crystal, symmetry, system, functional, remark, result
m-zirconia, -, "Cr-for-Zr substitution, charge +2, atom: O with 1 Cr at 1.67 Å and 2 Zr at 2.40 to 2.47 Å, 1.7 Å from the defect", r²SCAN, "metastable, as the same atoms form a lower defect; the ground state's spin is unsure", Bader charge of O (ground state) -0.91 e; change in the Bader charge of O (from the perfect crystal) 0.39 e
Si diffusion along the Σ9 (114)[1-10] symmetric tilt grain boundary in bcc W, -, -, GGA-PBEsol, the same calculation in r2SCAN missed its lab check, activation energy including any defect formation (along [1-10]) 2.07 eV
aluminum- and titanium-doped Pca2_1 Hf0.5Zr0.5O2 with the two dopants on 6.25% and 3.12% of the cation sites respectively and 1.56% of the O sites vacant for charge compensation, -, "fully relaxed, one Zr15Hf14Al2TiO63 special quasirandom structure (SQS), single-domain, x_1 along the long axis and x_3 along P, with P referenced to fluorite", GGA-PBEsol, not checked against measurements, elastic constant C11 311 GPa; elastic constant C22 377 GPa; elastic constant C33 381 GPa; elastic constant C23 132 GPa; elastic constant C13 101 GPa; elastic constant C12 132 GPa
amorphous In-Ga-Zn oxide (In:Ga:Zn = 4:1:1), -, "O atom (neighbours Zn at 1.95 Å (which has 5 O), In at 2.17 Å (5 O), In at 2.20 Å (5 O), In at 2.29 Å (7 O); 2.58 Å from the defect) at interstitial H (charge -1; as H on metal; nearest metals Zn at 1.7 Å, In at 1.9 Å, In at 3.1 Å, Zn at 3.2 Å and In at 3.2 Å)", HSE06 on r2SCAN geometries, such values missed their lab check; a learned potential made the glass; usually not the lowest form at this charge, quadrupole coupling C_Q of ¹⁷O 1.85 MHz; field-gradient asymmetry η 0.70
the reaction SiH3Cl* → SiH2Cl* + H* on Si-terminated tetragonal MoSi2(112) precovered with 16.9 F per nm², -, 1.24 nm² cell, r2SCAN+rVV10//rev-vdW-DF2, "the same calculation in rev-vdW-DF2 missed its lab check on clean surfaces' barriers; the surface itself rearranges; the layer rearranges into a higher form than its reference, and a lower one may exist; the layer has a lower arrangement that the search missed; may include a further rebuilding of the surface", reverse activation barrier from the separately adsorbed products 0.73 eV
"HfO2 (polar orthorhombic, No. 29) doped with La and V on 3.12% and 3.12% of the cation sites respectively", -, "zero stress, single Hf30LaVO64 SQS, lowest-energy unconstrained switching path found, 32 f.u. reversed", DFT-LDA, not checked against measurements, switching barrier 39.3 meV per formula unit
"fluorinated bixbyite Y2O3(111), with 3.1 bridging F per nm²", -, "O atom (in C5HF6O2; bonded to C, and to Y of the surface; one of 2 alike) of reacted hexafluoroacetylacetone (enol) (split into C5HF6O2 (on Y) and H (on O)), coverage 0.52 per nm²", r2SCAN+rVV10, other products may be lower, bond length O-C 1.24 Å; bond length O-Y (to the surface) 2.40 Å; height above the adsorbate-free surface's top heavy atom 0.8 Å
HfS2 (P-3m1) with 1.04% N substitution for S (3.1×10²⁰ cm⁻³), -, "layered bulk crystal, periodic neutral dopants, pristine r2SCAN+rVV10 cell, no SOC", r2SCAN on r2SCAN+rVV10 geometries, the same calculation in HSE06 missed its lab check, optical effective mass (undoped host with as many holes in rigid bands) 0.817 m_e; unscreened plasma energy (undoped host with as many holes in rigid bands) 0.724 eV
the reaction SiH3N(CH3)2* → N(CH3)2* + SiH3* on Co/Si-terminated CoSi(100) precovered with 1.9 (EtCp) per nm², -, 1.56 nm² cell, harmonic transition-state theory on optB88-vdW//rev-vdW-DF2, "the same calculation in rev-vdW-DF2 missed its lab check on clean surfaces' barriers; an adsorbed state may be short-lived; it may split as it lands; only an estimate, as no saddle converged; may be too fast, as any rise to the separated fragments isn't counted", log10 of the forward rate constant in s⁻¹ (200 °C) 5.6; log10 of the forward rate constant in s⁻¹ (300 °C) 7.0; log10 of the forward rate constant in s⁻¹ (400 °C) 8.0
O-site N in amorphous Ga-Zn mixed oxide ([Ga]:[Zn] = 1:1), -, -, HSE06 (relaxed in HSE06), "a learned potential made the glass; not checked against measurements, and a related check on crystals missed", standard deviation over sites of the effective correlation energy U 0.36 eV
θ-alumina, -, "H interstitial neighboring an O vacancy, charge +1, at a 3-fold site of O, Cs symmetry, atom: the defect's H, with 3 Al as neighbours", r²SCAN, the H fills the vacancy, "on-site force constant (stiffest axis, with all other atoms held) 8.59 eV/Å²; on-site force constant (middle axis, with all other atoms held) 2.90 eV/Å²; on-site force constant (softest axis, with all other atoms held) 2.81 eV/Å²; harmonic zero-point energy with H less that with D 59 meV"
tantalum nitride (TaN), Fm-3m, "freestanding 1.91-nm-thick (111)-oriented thin film, 15 atomic layers, symmetric Ta termination", r²SCAN, this method missed its lab check on elements' work functions, work function 4.96 eV